First-principles data

At the PBEsol level, CuLa2RbTeS3 (space group No. 63) (element: Rb) shows a minimum PBEsol frequency across phonons at cell-doubling wavevectors and optical phonons at the Brillouin-zone center of 22 cm^-1.